Relaxed structures from a DFT study of C on P's site at the Ga core of the 30° Shockley partial in GaP (F-43m)

They can include metastable forms and reference structures, such as a clean host or a free molecule. Learned potentials proposed many of the starting structures, and made any amorphous part.

The defect in the dipole's cell (CGa288P287, charge -1), relaxed in r2SCAN:
576
Lattice="20.6184 -18.908 0.9328 19.5518 18.908 -0.8187 0 0 15.4207" pbc="T T T"
P 12.006 9.069 -0.357
Ga 27.621 9.827 -0.276
P 16.534 5.899 -0.175
Ga 25.445 6.664 -0.197
P 18.739 9.034 -0.157
P 25.412 9.024 -0.201
Ga 14.254 9.835 -0.227
Ga 20.966 9.814 -0.151
P 14.279 12.197 -0.206
P 21.075 2.739 -0.065
Ga 16.601 3.543 -0.109
Ga 23.295 3.522 -0.091
P 23.226 5.883 -0.144
Ga 18.767 6.675 -0.143
P 20.966 12.175 -0.119
Ga 16.517 12.975 -0.131
Ga 23.186 12.957 -0.146
P 16.56 15.337 -0.067
P 23.206 15.319 -0.074
Ga 21.19 0.38 0.047
Ga 18.806 16.131 -0.029
P 12.472 -0.438 0.142
Ga 14.629 0.401 0.055
Ga 25.873 -2.754 0.21
P 30.426 -3.448 0.344
Ga 12.494 -2.805 0.279
Ga 10.315 -6.058 0.451
Ga 30.423 -5.823 0.469
P 10.345 -3.742 0.457
P 8.068 -6.737 0.57
Ga 5.858 -2.788 0.687
Ga 32.682 -2.729 0.801
P 5.904 -0.41 0.822
Ga 3.753 0.425 0.927
P 39.63 -0.408 1.054
Ga 37.42 0.389 1.106
P 32.863 -0.374 1.227
P 4.056 2.774 1.155
Ga 6.325 3.547 1.219
P 6.383 5.909 1.319
Ga 33.163 3.593 1.434
P 33.199 5.947 1.475
Ga 8.638 6.672 1.499
P 9.213 -0.599 1.617
P 10.985 2.703 1.625
P 30.952 2.879 1.608
Ga 28.76 6.725 1.61
P 28.743 9.074 1.631
Ga 10.895 9.87 1.557
Ga 13.212 3.541 1.732
P 13.158 5.903 1.655
P 26.565 5.887 1.72
Ga 15.4 6.683 1.738
P 15.382 9.044 1.713
Ga 24.301 9.807 1.736
P 17.727 2.748 1.843
P 24.413 2.738 1.839
Ga 26.628 3.517 1.769
P 19.886 5.887 1.793
Ga 22.112 6.667 1.784
P 22.079 9.027 1.773
Ga 17.618 9.824 1.767
P 17.632 12.185 1.798
P 24.293 12.167 1.765
Ga 19.861 12.97 1.818
P 28.891 -0.401 1.884
Ga 24.552 0.377 1.937
Ga 19.954 3.528 1.852
P 19.904 15.332 1.893
Ga 22.132 16.13 1.88
P 15.653 -0.396 2.036
P 22.334 -0.407 1.975
Ga 11.304 0.38 1.995
Ga 17.868 0.392 1.994
P 18.003 -16.147 2.117
Ga 20.225 -15.347 2.087
P 20.247 -3.543 2.108
Ga 15.783 -2.756 2.136
Ga 22.48 -2.765 2.107
P 20.293 -12.985 2.163
Ga 15.861 -12.185 2.22
Ga 22.524 -12.196 2.174
P 15.867 -9.827 2.245
P 22.55 -9.834 2.202
Ga 18.088 -9.044 2.203
Ga 24.788 -9.05 2.245
P 18.07 -6.684 2.188
P 24.783 -6.689 2.22
Ga 20.296 -5.902 2.172
P 13.575 -3.559 2.224
P 26.985 -3.539 2.2
Ga 29.221 -2.72 2.213
Ga 30.943 0.616 2.24
Ga 13.613 -5.92 2.264
Ga 27.025 -5.898 2.285
Ga 9.187 -2.888 2.309
P 29.279 -9.859 2.391
Ga 11.418 -9.076 2.371
P 11.404 -6.724 2.399
P 31.532 -6.663 2.442
Ga 6.954 -5.96 2.511
Ga 33.784 -5.911 2.649
P 6.97 -3.607 2.562
Ga 7.21 0.394 2.631
P 33.834 -3.55 2.724
Ga 36.093 -2.783 2.818
P 2.726 -0.408 2.859
Ga 0.524 0.401 2.913
P 36.335 -0.423 3.024
Ga 34.139 0.354 3.117
P 7.497 2.713 3.135
P 34.246 2.749 3.323
Ga 32.097 6.716 3.423
Ga 9.777 3.453 3.478
Ga 29.89 3.688 3.547
P 9.773 5.841 3.46
P 29.859 6.015 3.538
P 12.013 9.048 3.514
Ga 12.012 6.672 3.562
Ga 14.256 9.83 3.632
Ga 27.632 9.833 3.576
P 14.349 2.75 3.704
P 27.733 2.745 3.699
Ga 16.59 3.532 3.75
P 16.527 5.892 3.682
P 23.233 5.884 3.709
Ga 18.762 6.673 3.713
Ga 25.454 6.668 3.655
P 18.738 9.035 3.697
P 25.419 9.031 3.652
Ga 20.967 9.818 3.704
P 14.277 12.195 3.658
P 20.975 12.182 3.735
Ga 16.517 12.971 3.731
Ga 23.2 12.969 3.709
Ga 27.815 0.359 3.835
P 21.082 2.74 3.788
Ga 23.3 3.522 3.764
P 16.57 15.331 3.818
P 23.246 15.335 3.779
Ga 18.805 16.128 3.839
P 19.012 -0.402 3.913
P 25.615 -0.412 3.91
Ga 14.475 0.398 3.933
Ga 21.224 0.382 3.896
P 21.327 -16.139 4.009
Ga 23.565 -15.339 4.022
Ga 19.13 -2.76 4.029
P 12.231 -0.413 4.04
Ga 16.899 -15.353 4.063
P 16.96 -12.985 4.132
P 23.639 -12.979 4.106
Ga 19.181 -12.196 4.1
P 19.199 -9.832 4.128
Ga 21.428 -9.047 4.127
P 21.416 -6.687 4.11
Ga 16.957 -5.905 4.117
Ga 23.652 -5.909 4.135
P 23.601 -3.551 4.065
P 16.91 -3.546 4.059
Ga 12.44 -2.768 4.138
Ga 25.837 -2.762 4.101
Ga 25.882 -12.195 4.169
P 25.916 -9.83 4.188
Ga 14.759 -9.052 4.184
P 14.74 -6.695 4.175
P 28.174 -6.665 4.245
P 12.547 -9.846 4.267
Ga 28.162 -9.04 4.293
Ga 10.259 -5.902 4.315
Ga 30.418 -5.83 4.335
P 10.221 -3.508 4.327
P 30.438 -3.444 4.253
P 8.059 -6.719 4.425
Ga 5.926 -2.788 4.537
P 6.181 -0.42 4.633
Ga 32.728 -2.74 4.66
Ga 31.012 0.616 4.724
Ga 3.932 0.398 4.75
P 39.575 -0.409 4.93
Ga 37.373 0.395 4.998
P 4.085 2.761 5.001
P 33.064 -0.418 5.07
Ga 6.343 3.536 5.06
P 6.393 5.902 5.163
Ga 33.186 3.602 5.276
P 33.208 5.953 5.333
Ga 8.642 6.671 5.349
P 30.99 2.866 5.426
Ga 10.894 9.871 5.416
P 10.942 2.679 5.507
P 13.146 5.887 5.524
Ga 28.755 6.733 5.489
P 28.741 9.079 5.493
Ga 13.192 3.518 5.601
Ga 26.62 3.523 5.623
P 19.888 5.887 5.646
P 26.56 5.891 5.581
Ga 15.392 6.673 5.595
Ga 22.113 6.665 5.635
P 15.379 9.035 5.572
P 22.078 9.025 5.626
Ga 17.617 9.819 5.624
Ga 24.299 9.803 5.589
P 24.287 12.161 5.624
P 29.076 -0.352 5.742
P 17.732 2.748 5.693
P 24.407 2.738 5.7
Ga 19.957 3.528 5.704
P 17.634 12.18 5.656
Ga 19.863 12.969 5.672
Ga 22.138 16.135 5.726
P 15.674 -0.402 5.831
Ga 17.882 0.392 5.814
Ga 24.524 0.376 5.832
P 19.91 15.331 5.75
Ga 20.218 -15.343 5.947
P 22.315 -0.41 5.851
P 17.994 -16.143 5.978
P 20.29 -12.981 6.021
Ga 22.521 -12.188 6.032
P 18.069 -6.683 6.049
Ga 20.295 -5.903 6.033
P 13.577 -3.564 6.044
P 20.247 -3.544 5.975
Ga 15.784 -2.761 5.973
Ga 22.48 -2.766 5.983
Ga 11.175 0.371 6.045
Ga 15.868 -12.182 6.076
P 15.87 -9.824 6.105
P 22.551 -9.827 6.058
Ga 18.09 -9.042 6.062
Ga 24.79 -9.042 6.105
P 24.791 -6.679 6.078
Ga 13.617 -5.924 6.103
P 27.009 -3.52 6.065
Ga 29.251 -2.686 6.136
P 29.28 -9.859 6.247
Ga 11.419 -9.081 6.194
P 11.407 -6.73 6.19
Ga 27.036 -5.885 6.154
P 31.529 -6.662 6.303
Ga 6.948 -5.971 6.378
Ga 9.154 -2.885 6.376
Ga 33.779 -5.908 6.515
P 6.946 -3.622 6.455
P 33.823 -3.547 6.604
Ga 36.078 -2.77 6.691
P 2.758 -0.401 6.652
Ga 0.551 0.402 6.725
Ga 7.079 0.414 6.685
P 36.267 -0.406 6.921
P 7.459 2.743 7.012
P 9.154 -0.592 7.062
Ga 34.053 0.412 7.051
P 34.235 2.78 7.193
Ga 9.755 3.475 7.348
P 9.764 5.858 7.32
Ga 32.089 6.721 7.279
Ga 29.894 3.589 7.382
P 29.873 5.95 7.384
Ga 12.005 6.69 7.424
P 12.004 9.071 7.383
Ga 27.62 9.828 7.433
P 16.534 5.898 7.537
Ga 25.444 6.666 7.513
P 25.411 9.026 7.508
Ga 14.255 9.831 7.488
P 14.279 12.192 7.513
P 14.373 2.747 7.557
P 21.074 2.739 7.645
P 27.722 2.744 7.553
Ga 16.601 3.542 7.601
Ga 23.294 3.523 7.622
P 23.225 5.884 7.565
Ga 18.767 6.675 7.567
P 18.739 9.033 7.554
Ga 20.966 9.814 7.559
P 20.966 12.175 7.592
Ga 16.517 12.974 7.586
Ga 23.186 12.957 7.565
P 23.206 15.319 7.638
P 25.688 -0.402 7.747
Ga 27.921 0.376 7.668
P 16.561 15.334 7.681
Ga 18.807 16.131 7.699
P 18.97 -0.4 7.776
Ga 14.628 0.401 7.764
Ga 21.189 0.38 7.76
P 21.336 -16.139 7.857
Ga 16.899 -15.349 7.928
Ga 23.574 -15.341 7.866
P 16.888 -3.541 7.915
P 23.634 -3.539 7.929
Ga 19.109 -2.758 7.884
P 12.472 -0.438 7.852
P 16.961 -12.983 7.991
P 23.643 -12.98 7.953
Ga 19.182 -12.194 7.958
Ga 25.887 -12.202 8.019
P 19.204 -9.831 7.984
P 25.918 -9.835 8.042
Ga 14.748 -9.049 8.041
Ga 21.433 -9.044 7.985
P 14.724 -6.689 8.033
P 21.422 -6.683 7.965
Ga 16.944 -5.902 7.974
Ga 23.658 -5.899 7.993
Ga 12.494 -2.805 7.988
Ga 25.889 -2.754 7.986
P 12.527 -9.827 8.123
Ga 28.161 -9.034 8.149
P 28.174 -6.662 8.11
Ga 10.315 -6.058 8.161
Ga 30.423 -5.826 8.204
P 10.345 -3.742 8.166
P 30.419 -3.449 8.181
P 8.068 -6.737 8.28
Ga 5.858 -2.788 8.398
Ga 32.687 -2.721 8.531
P 5.904 -0.409 8.534
Ga 3.754 0.427 8.64
P 39.634 -0.408 8.772
Ga 37.425 0.389 8.832
P 32.862 -0.367 8.932
P 4.057 2.776 8.866
Ga 6.326 3.551 8.931
P 6.385 5.913 9.03
Ga 33.163 3.59 9.156
P 33.2 5.945 9.188
Ga 8.639 6.68 9.213
P 9.213 -0.598 9.326
P 10.985 2.703 9.336
P 30.951 2.882 9.314
Ga 28.759 6.727 9.319
P 28.743 9.075 9.34
Ga 10.88 9.913 9.289
Ga 13.213 3.54 9.445
P 13.16 5.902 9.371
P 26.562 5.895 9.432
Ga 15.401 6.684 9.45
P 15.383 9.044 9.428
Ga 24.301 9.808 9.445
Ga 26.623 3.529 9.486
P 19.886 5.887 9.503
Ga 22.112 6.667 9.493
P 22.08 9.028 9.482
Ga 17.619 9.823 9.479
P 17.631 12.183 9.513
P 24.293 12.167 9.475
Ga 19.86 12.968 9.531
P 28.927 -0.492 9.633
P 17.726 2.747 9.553
P 24.411 2.74 9.551
Ga 19.953 3.528 9.562
P 19.908 15.33 9.612
Ga 22.134 16.13 9.594
P 15.652 -0.397 9.745
P 22.331 -0.406 9.687
Ga 11.304 0.38 9.705
Ga 17.866 0.392 9.703
Ga 24.55 0.378 9.657
P 18.005 -16.147 9.833
Ga 20.226 -15.346 9.801
P 20.241 -3.543 9.819
Ga 15.781 -2.756 9.845
Ga 22.471 -2.765 9.824
P 20.295 -12.984 9.875
Ga 15.861 -12.186 9.932
Ga 22.526 -12.194 9.886
P 22.553 -9.832 9.914
Ga 18.088 -9.044 9.914
P 18.068 -6.685 9.898
P 24.786 -6.684 9.932
Ga 20.294 -5.902 9.883
P 13.574 -3.559 9.933
P 15.867 -9.827 9.956
Ga 24.791 -9.043 9.96
Ga 13.613 -5.92 9.974
Ga 27.024 -5.878 10.021
P 27.068 -3.525 9.951
Ga 9.188 -2.887 10.018
Ga 30.932 0.623 9.951
P 29.279 -9.849 10.106
Ga 11.418 -9.076 10.081
P 11.404 -6.724 10.109
P 31.504 -6.611 10.195
Ga 6.955 -5.96 10.221
P 6.972 -3.607 10.272
Ga 29.414 -2.829 10.256
Ga 7.211 0.396 10.341
Ga 33.764 -5.9 10.354
P 33.771 -3.548 10.469
Ga 36.044 -2.781 10.555
P 2.727 -0.407 10.572
Ga 0.526 0.403 10.628
P 36.319 -0.424 10.739
P 7.498 2.715 10.845
Ga 34.11 0.323 10.854
P 34.238 2.73 11.043
Ga 32.096 6.718 11.134
Ga 9.778 3.456 11.188
P 9.774 5.845 11.17
P 29.857 6.017 11.247
P 12.011 9.06 11.224
Ga 29.884 3.689 11.254
Ga 12.01 6.682 11.272
Ga 14.253 9.843 11.342
Ga 27.632 9.833 11.286
P 14.35 2.747 11.415
P 27.731 2.743 11.403
P 16.528 5.891 11.393
P 23.232 5.887 11.419
Ga 18.763 6.672 11.424
Ga 25.451 6.674 11.366
P 18.74 9.033 11.408
P 25.418 9.035 11.363
Ga 20.969 9.817 11.414
P 14.264 12.205 11.368
P 20.977 12.18 11.446
Ga 16.504 12.97 11.441
Ga 23.201 12.968 11.419
Ga 27.828 0.352 11.525
P 21.079 2.742 11.498
Ga 16.591 3.532 11.46
Ga 23.297 3.525 11.473
P 16.557 15.33 11.529
P 23.252 15.334 11.489
P 19.008 -0.402 11.623
P 25.621 -0.417 11.617
Ga 14.476 0.396 11.643
Ga 21.219 0.383 11.604
Ga 18.794 16.129 11.55
P 21.331 -16.137 11.722
Ga 23.569 -15.334 11.733
Ga 19.122 -2.76 11.738
Ga 16.889 -15.361 11.778
P 16.957 -12.991 11.844
P 23.645 -12.972 11.816
Ga 19.178 -12.198 11.811
P 19.198 -9.834 11.838
Ga 21.427 -9.048 11.837
P 21.413 -6.688 11.82
Ga 16.955 -5.905 11.828
Ga 23.648 -5.908 11.844
P 23.599 -3.55 11.772
P 16.905 -3.546 11.768
Ga 12.44 -2.768 11.848
Ga 25.843 -2.776 11.804
P 12.231 -0.414 11.75
Ga 25.889 -12.179 11.88
P 25.933 -9.811 11.898
Ga 14.758 -9.051 11.895
P 14.739 -6.695 11.886
P 12.546 -9.845 11.977
Ga 28.18 -8.991 12.003
P 28.219 -6.611 11.952
Ga 10.26 -5.901 12.025
Ga 30.415 -5.516 12.028
P 10.221 -3.508 12.037
C 30.421 -3.466 11.991
P 8.06 -6.719 12.136
Ga 5.93 -2.788 12.247
Ga 32.385 -2.84 12.312
P 6.184 -0.42 12.343
Ga 31.012 0.634 12.435
Ga 3.935 0.399 12.461
P 39.568 -0.409 12.641
Ga 37.361 0.39 12.709
P 4.088 2.763 12.711
P 33.005 -0.497 12.773
Ga 6.345 3.541 12.769
P 6.396 5.908 12.872
Ga 33.182 3.605 12.985
P 33.207 5.956 13.043
P 30.986 2.877 13.135
Ga 8.644 6.683 13.056
Ga 10.885 9.919 13.106
P 10.943 2.679 13.216
P 13.148 5.885 13.228
Ga 28.755 6.732 13.199
P 28.741 9.079 13.204
Ga 13.193 3.516 13.309
Ga 26.616 3.528 13.32
P 26.558 5.895 13.288
Ga 15.393 6.675 13.303
Ga 22.113 6.666 13.346
P 15.379 9.038 13.278
P 22.079 9.025 13.338
Ga 17.617 9.819 13.332
Ga 24.3 9.804 13.301
P 24.288 12.161 13.335
P 29.087 -0.39 13.408
P 17.731 2.748 13.404
P 24.405 2.74 13.406
Ga 19.957 3.528 13.415
P 19.888 5.887 13.357
P 17.633 12.179 13.362
Ga 19.862 12.968 13.379
Ga 22.141 16.135 13.432
P 15.673 -0.402 13.542
Ga 17.881 0.392 13.525
Ga 24.519 0.377 13.524
P 19.914 15.33 13.453
Ga 29.371 -2.769 13.561
P 22.31 -0.409 13.556
P 17.992 -16.147 13.69
Ga 20.215 -15.344 13.657
P 20.289 -12.982 13.731
Ga 22.52 -12.187 13.741
Ga 20.293 -5.903 13.742
P 20.238 -3.545 13.681
P 27.053 -3.513 13.741
Ga 15.783 -2.761 13.684
Ga 22.468 -2.766 13.681
Ga 15.866 -12.181 13.786
P 15.869 -9.823 13.815
P 22.552 -9.827 13.768
Ga 18.089 -9.043 13.772
Ga 24.792 -9.039 13.811
P 18.067 -6.684 13.759
P 24.792 -6.678 13.785
Ga 13.617 -5.924 13.814
Ga 27.034 -5.872 13.838
P 13.577 -3.564 13.755
Ga 11.175 0.371 13.756
Ga 11.418 -9.08 13.904
P 11.407 -6.729 13.901
P 29.284 -9.846 13.951
P 31.51 -6.608 13.966
Ga 6.949 -5.971 14.088
Ga 9.156 -2.885 14.087
Ga 33.758 -5.886 14.227
P 6.947 -3.623 14.166
P 33.748 -3.529 14.25
Ga 36.02 -2.771 14.373
P 2.759 -0.401 14.36
Ga 0.551 0.402 14.432
Ga 7.081 0.414 14.395
P 36.242 -0.408 14.625
Ga 34.013 0.387 14.728
P 7.46 2.743 14.721
P 9.155 -0.592 14.773
P 34.224 2.764 14.895
P 9.765 5.858 15.025
Ga 32.088 6.723 14.988
Ga 9.755 3.476 15.056
Ga 29.893 3.587 15.092
P 29.872 5.949 15.096
Ga 12.006 6.69 15.121
P 27.72 2.742 15.243
Ga 27.908 0.375 15.304
P 14.373 2.747 15.267
P 25.679 -0.401 15.439
P 18.971 -0.4 15.486
P 21.336 -16.14 15.566
Ga 16.889 -15.356 15.634
Ga 23.575 -15.341 15.575
P 16.889 -3.541 15.627
P 23.624 -3.542 15.619
Ga 19.11 -2.758 15.595
P 16.957 -12.988 15.7
P 23.643 -12.98 15.662
Ga 19.178 -12.197 15.667
Ga 25.888 -12.202 15.728
P 19.202 -9.833 15.694
P 25.919 -9.835 15.75
Ga 21.431 -9.046 15.693
P 14.724 -6.689 15.744
P 21.421 -6.685 15.674
Ga 16.944 -5.902 15.685
Ga 23.657 -5.902 15.695
P 12.526 -9.825 15.833
Ga 14.747 -9.049 15.751
P 28.175 -6.662 15.803
Ga 28.162 -9.034 15.854
